Simulation summary

formula, symmetry, system, method, remark, result, expt.
AlZnTi2, "P4/mmm, No. 123", -, PET-OMat-S (machine-learned potential), -, lowest optical phonon at the zone centre (negative if imaginary) 147.8 cm⁻¹, -
B19 AuTi, "Pmma, No. 51", "(100) surface, 4.6-Å-thick slab", PET-OMat-S (machine-learned potential), -, surface energy 1.40 J/m2, -
PdCuZnAl, -, "(110) film, about 11 Å thick", DFT-PBEsol, -, lattice constant a 4.222 Å; lattice constant b 5.971 Å; mean distance to the nearest neighbour 2.546 Å; height between the outermost atoms 8.622 Å, -
ZrSn2PtSe8, C2, -, r2SCAN+rVV10, -, volume 25.1 Å³/atom, -
TlKSe3, "Cmc21, No. 36", "(110) surface, 12.0-Å-thick slab", TASK, -, calculated band gap 1.51 eV, -
YRhSb, F-43m, "(110) surface, 4.6 Å film", PBEsol+DMFT, -, largest lasting moment of a d shell in the paramagnet 0.084 μB; largest instantaneous moment of a d shell 1.157 μB; mass enhancement of the quasiparticles 1.066, -
NiSnSb, Pmn21, "(100) surface, 10.3 Å film", DFT-r2SCAN, -, density of states within about 0.2 eV of the Fermi level 0.523 states/eV per atom, -
wurtzite-stannite ZnCu2GeS4, -, -, DD-RSH-CAM, -, calculated widest gap near the Fermi level 2.277 eV; calculated gap between filled and empty levels 2.277 eV, "band gap 2.25 eV (wurtz-stannite, direct)"
NbScO4, "Pnc2, No. 30", "Ta atom occupying a Nb lattice site, 1 of 8 replaced", vdW-DF-cx, doubtful: it includes the strain energy of another functional's geometry, substitution energy -0.51 eV, -
InCdPSe, "R3m, No. 160", "(11-20) surface, 8.4-Å-thick slab", DFT-HSE06, -, calculated smallest direct gap 2.076 eV, -
Ra2Si, "Fm-3m, No. 225", -, DFT-PBEsol, -, volume 43.2 Å³/atom, -
InGa4Sb5, Imm2, "(100) surface, 4.4 Å film", DFT-HSE06, doubtful: it includes the strain energy of another functional's geometry, surface energy 0.40 J/m2, -
SnFeLa2O6, "R-3, No. 148", "(11-20) surface, 11.6-Å-thick slab", HSEsol, not the ground state, net magnetic moment 0.50 μB/atom, -
AlInPt2Mg4, "P-6m2, No. 187", "(11-20) surface, 4.5-Å-thick slab", DFT-HSE06, -, work function 3.82 eV, -
CsC2O2, C2/m, "neutral Cs interstitial, 40-atom cell", WC, -, net spin moment of the cell 1 μB; largest spin moment on one atom 0.136 μB, -
InGa2As2Sb, Imm2, -, DFT-r2SCAN, -, volume 26.5 Å³/atom, -
Al4Ga2P3Sb3, "P-4m2, No. 115", "neutral Al vacancy (site 1 of 2), supercell of 24 atoms", PBEsol0, "doubtful: the moment doesn't fit the electron count, so bands are partly filled on this k-mesh", calculated gap between filled and empty levels 0.000 eV; net spin moment of the cell 1.25 μB; largest spin moment on one atom 0.162 μB, -
Si2As2O, "Cmc21, No. 36", -, DFT-r2SCAN, -, hole mass (harmonic mean over directions) 0.711 m_e; median energy of the optical transitions 4.811 eV, -
SnGeSe3, P-31m, -, rev-vdW-DF2, -, density of states within about 0.2 eV of the Fermi level 0.445 states/eV per atom, -
cubic ReO3, -, "P atom occupying an O lattice site, 1 of 24 replaced", DFT-HSE06, doubtful, substitution energy 4.88 eV, -
Ru5WSc4, "P4/mmm, No. 123", "(110) surface, 8.9-Å-thick slab", SevenNet-l3i5 (machine-learned potential), -, surface energy 1.60 J/m2, -
Ca5Si2Bi, "Fmmm, No. 69", "neutral Ca self-interstitial, supercell of 32 atoms", DFT-PBEsol, "doubtful: the average over energy may be far from the value at the Fermi level itself, and can even change the other way", density of states within about 0.4 eV of the Fermi level 0.479 states/eV per atom, -
GaNi2V, "Fm-3m, No. 225", "Ti atom occupying a vanadium lattice site, 1 of 8 replaced", DFT-r2SCAN, -, lattice constant a 5.753 Å; mean distance from the doped site to its 8 nearest neighbours 2.533 Å; change in volume per atom 0.608 %, -
PdCo2Ti2, "P4/mbm, No. 127", "(101) surface, 7.9-Å-thick slab", DFT-r2SCAN, -, work function 3.92 eV, -
Ir2V5Zr, "P-4m2, No. 115", -, MS2, -, density of states within about 0.4 eV of the Fermi level 0.770 states/eV per atom, -
SnAl4Pt3La2, "P-4m2, No. 115", -, rev-vdW-DF2, -, density of states within about 0.4 eV of the Fermi level 0.583 states/eV per atom, -
pyrochlore-type In2Si2O7, -, "Cu atom occupying a Si lattice site, 1 of 8 replaced", r2SCAN+rVV10, -, net spin moment of the cell 1 μB; largest spin moment on one atom 0.510 μB, -
Sn4ZnCo2, "R-3m, No. 166", "(10-11) surface, 7.2-Å-thick slab", DFT-r2SCAN, -, calculated band gap 0.00 eV, -
PdK2F6, "P-3m1, No. 164", "neutral Pd self-interstitial, 27 atoms per supercell, pure elements as reference", DFT-PBEsol, -, formation energy 2.18 eV, -
Ta2Ru3Al, P4/mmm, -, DFT-r2SCAN, -, lattice constant a 3.114 Å; lattice constant c 9.231 Å; density 12.84 g/cm³; mean distance to the nearest neighbour 2.675 Å; shortest distance between two atoms 2.655 Å, -
alpha-PbO2-type TiO2, -, "Cu atom occupying a Ti lattice site, x_Cu = 25%", PBEsol+SOC, -, "net spin moment of the cell 0.935 μB; largest spin moment on one atom 0.379 μB; largest orbital moment on one atom, in size 0.025 μB", -
WTi3, "Cmcm, No. 63", -, DFT-HSE06, doubtful: it includes the strain energy of another functional's geometry, formation energy 0.11 eV/atom, -